{"compound": "TlBa₂AcF₈", "space_group": "No. 119", "method": "r2SCAN meta-GGA", "minimum Ac–F interatomic distance [Å]": 2.53, "minimum Ba–F interatomic distance [Å]": 2.68, "minimum Tl–F interatomic distance [Å]": 2.82}
{"compound": "Sc₈CP₃S₄", "space_group": "No. 166", "method": "r2SCAN meta-GGA", "bandwidth of hyperbolic dispersion [eV]": 0.00, "⟨ε2^inter⟩ (800–2500 nm)": 2.9}
{"compound": "LaPtCuAl5", "space_group": "Imm2", "method": "r2SCAN meta-GGA", "C44 [GPa]": 51.1, "C55 [GPa]": 64.1, "C66 [GPa]": 76.3}
{"compound": "Y3Ir3Si2", "space_group": "Pnma", "method": "r2SCAN meta-GGA", "electronic density of states at the Fermi level N(EF) [per eV per atom]": 0.46}
{"compound": "BaPd₂AuP", "space_group": "No. 129", "method": "r2SCAN meta-GGA", "remark": "elastically unstable", "C11 [GPa]": 86.5, "C12 [GPa]": 90.6, "C13 [GPa]": 93.0, "C33 [GPa]": 130, "C44 [GPa]": 41.2, "C66 [GPa]": 36.1}
{"compound": "sodium tantalate", "space_group": "No. 63", "method": "r2SCAN meta-GGA", "hole eff. mass (b direction) [m0]": 1.3, "hole effective mass along [001] [m0]": 1.3}
{"compound": "tavorite-type lithium nickel fluorosulfate", "method": "r²SCAN+U", "bulk modulus B [GPa]": 73}
{"compound": "TiGe₂F₈", "space_group": "No. 12", "method": "r²SCAN+U+rVV10", "energy above hull (E_hull) [meV per atom]": 31, "crystallographic density Dx [g/cm³]": 3.67}
{"compound": "La₆Sn₂ON", "space_group": "No. 225", "method": "r²SCAN+rVV10", "unscreened Drude plasma energy [eV]": 4.30, "lowest plasmon excitation energy [eV]": 7.15, "solar absorptance of an opaque sample [%]": 48, "daylight transmittance of a 10 nm film [%]": 32, "⟨ε2^inter⟩ (800–2500 nm)": 18}
{"compound": "Ba2Zn4GaSi3", "space_group": "P-4m2", "method": "r2SCAN meta-GGA", "unscreened Drude plasma energy [eV]": 3.75, "unscreened plasma energy (minimum over polarisation directions) [eV]": 1.58, "lowest plasmon excitation energy [eV]": 12.33, "solar absorptance of an opaque sample [%]": 46, "daylight transmittance of a 10 nm film [%]": 23, "bandwidth of hyperbolic dispersion [eV]": 0.00}
{"compound": "MgTiNiIr", "space_group": "No. 216", "method": "r2SCAN meta-GGA", "3d-projected electron count per Ti site in the occupied bands": 2.9, "titanium 3d band centre (filled states only, Fermi level at zero) [eV]": -2.70, "3d-projected electron count per Ni site in the occupied bands": 8.9, "nickel 3d band centre (filled states only, Fermi level at zero) [eV]": -2.29, "5d-projected electron count per Ir site in the occupied bands": 8.3, "iridium 5d band centre (filled states only, Fermi level at zero) [eV]": -3.35}
{"compound": "ZnIn2Te2Se2", "space_group": "C2", "method": "r²SCAN+rVV10", "heat of formation [eV atom⁻¹]": -0.59}
{"compound": "NH₄FeCl₃", "space_group": "No. 1", "method": "r²SCAN+U+rVV10", "energy above hull (E_hull) [meV per atom]": 0.0, "crystallographic density Dx [g/cm³]": 2.38}
{"compound": "FrLiWO₄", "space_group": "No. 82", "method": "r²SCAN+U shifted to the HSE06 gap", "long-wavelength limit of the optical refractive index n∞": 1.67, "ion-clamped dielectric constant": 2.80, "optical constant n at 589 nm": 1.70, "zero-frequency electronic birefringence Δn(0)": 0.001, "birefringence Δn at 589 nm": 0.002, "Abbe's number": 44}
{"compound": "La₂NiGaSe₅", "space_group": "No. 36", "method": "r2SCAN meta-GGA", "bulk modulus B [GPa]": 52}
{"compound": "Pt4Au", "space_group": "R-3m", "method": "r2SCAN meta-GGA", "heat of formation [eV atom⁻¹]": 0.03}
{"compound": "GdCrF₆", "space_group": "No. 148", "method": "r²SCAN+U", "average QTAIM atomic volume of Gd [Å3]": 15.0, "average QTAIM atomic volume of Cr [Å3]": 7.4, "average QTAIM atomic volume of F [Å3]": 16.1}
{"compound": "ordered Ti₂In₀.₅Ga₂.₅", "space_group": "No. 83", "method": "r2SCAN meta-GGA", "interband ε2 at 3 eV": 15, "interband ε2 at 5 eV": 19}
{"compound": "LaCeCuS4", "space_group": "P21/m", "method": "r2SCAN meta-GGA", "electronic density of states at the Fermi level N(EF) [per eV per atom]": 0.34}
{"compound": "KWSbO₆", "space_group": "No. 46", "method": "r2SCAN meta-GGA", "energy above hull (E_hull) [meV per atom]": 0.0, "crystal binding energy relative to isolated atoms [eV atom⁻¹]": 5.23, "crystallographic density Dx [g/cm³]": 5.35, "formation enthalpy with spin-orbit coupling [eV atom⁻¹]": -2.058, "lab value": "KWSbO6 (pyrochlore-related, Fd-3m): density 5.4886 g/cm³ (powder, calculated from X-ray cell)"}
{"compound": "MnCuAu₂", "space_group": "No. 123", "method": "r2SCAN meta-GGA", "orbital-resolved DOS at EF for Mn 3d (eV⁻¹ per Mn atom)": 0.25, "orbital-resolved DOS at EF for Cu 3d (eV⁻¹ per Cu atom)": 0.079, "orbital-resolved DOS at EF for Au 5d (eV⁻¹ per Au atom)": 0.068}
{"compound": "SrAgBi₂", "space_group": "No. 129", "method": "r²SCAN+rVV10", "electronic density of states at the Fermi level N(EF) [per eV per atom]": 0.54}
{"compound": "Th2Fe17", "space_group": "R-3m", "method": "r2SCAN meta-GGA", "⟨q_Bader⟩(Th) [e]": 1.58, "⟨q_Bader⟩(Fe) [e]": -0.19}
{"compound": "Sc₆BiAs₂Te₃", "space_group": "No. 12", "method": "r2SCAN meta-GGA", "minimum Sc–As interatomic distance [Å]": 2.67, "minimum Sc–Bi interatomic distance [Å]": 2.90, "minimum Sc–Te interatomic distance [Å]": 2.90}
{"compound": "C₇H₁₀NO₅P", "space_group": "No. 2", "method": "r²SCAN+rVV10", "valence-band hole effective mass at an angle of 5° to a [m0]": 1.2, "hole effective mass mh* at 6° from [010] [m0]": 11}
{"compound": "CsBa₂Ti₂F₁₁", "space_group": "No. 119", "method": "HSE06 hybrid DFT", "size of the largest magnetic moment inside any titanium atomic sphere [μB]": 0.72}
{"compound": "CsThSe2F", "space_group": "P21/m", "method": "r²SCAN+rVV10 shifted to the HSE06 gap", "refractive index na at 589 nm": 2.01, "refractive index n for 589 nm light polarised normal to (001)": 2.20, "refractive index along the b axis at 589 nm": 2.36}
{"compound": "Au₂Sn₂Sb", "space_group": "No. 9", "method": "r²SCAN+rVV10", "crystallographic density Dx [g/cm³]": 10.1}
{"compound": "PdCuZn₂", "space_group": "No. 123", "method": "r2SCAN meta-GGA", "real permittivity ε′ at 633 nm": -12, "ε2 at 633 nm": 4.9}
{"compound": "LaSAt", "space_group": "No. 166", "method": "r²SCAN+rVV10", "me* in the ab plane [m0]": 0.94, "electron m* (∥ c) [m0]": 15}
{"compound": "NaGd₂RuO₆", "space_group": "No. 14", "method": "r²SCAN shifted to the HSE06 gap", "589 nm refractive index for polarization 9° off the c-axis": 2.31, "589 nm index of refraction with vibration direction approximately normal to (100)": 2.36, "refractive index along the b axis at 589 nm": 2.38}
{"compound": "CsOsNbO₆", "space_group": "No. 74", "method": "r2SCAN meta-GGA", "total DOS at the Fermi energy calculated with SOC [per eV per atom]": 0.51}